| Crystal | Space group | Method | Formation energy per atom [eV per atom] |
|---|---|---|---|
| monoclinic NiPb2TeO6 | C2/m | DFT (r2SCAN) | -1.20 |
| cubic InAg2Tb | Fm-3m | DFT (PBE) | -0.38 |
| rhombohedral Mn4NCl5 | R3 | r2SCAN+U+rVV10 | -1.27 |
| triclinic MnNiYLaO6 | P-1 | DFT (r2SCAN) | -2.83 |
| orthorhombic CdSbO2Cl | Pbcm | DFT (r2SCAN) | -1.36 |
| SrIr3Ga2 | P6/mmm | DFT (PBEsol) | -0.46 |
| CsCuCl3 | P-1 | r2SCAN+rVV10 | -1.38 |
| tetragonal Th2Sb | I4/mmm | DFT (r2SCAN) | -0.74 |
| LaMn2B2 | I4/mmm | DFT (r2SCAN) | -0.28 |
| orthorhombic Cu2Nd2O5 | Pbam | DFT (r2SCAN) | -2.35 |
| double perovskite barium indium tantalate | - | r2SCAN+U | -3.07 |
| hexagonal EuOHCl | P6_3mc | DFT (PBE) | -2.07 |
| tetragonal NiSr2O2Br2 | I4/mmm | r2SCAN+U+rVV10 | -2.29 |
| rhombohedral Ru3Nb2Ge2 | R3m | DFT (PBE) | -0.39 |
| Cu4SnS5 | I-4m2 | DFT (r2SCAN) | -0.28 |
| monoclinic SnSrS2 | Cc | rev-vdW-DF2 | -1.42 |
| orthorhombic Sr3N2Te | Pnma | DFT (r2SCAN) | -1.08 |
| Ca2SnO4 | Pbam | DFT (r2SCAN) | -2.73 |
| hexagonal Re3K2As3 | P-6m2 | DFT (PBE) | -0.25 |
| orthorhombic Sr2BN2H | Cmcm | r2SCANh | -1.10 |
| orthorhombic Os2CoMo | Cmcm | DFT (r2SCAN) | 0.00 |
| tetragonal Be2SrSi2 | I4/mmm | DFT (PBE) | -0.19 |
| trigonal Zn2Ni6B | P-3m1 | DFT (r2SCAN) | -0.16 |
| triclinic TlAsCl4 | P-1 | r2SCAN+rVV10 | -0.98 |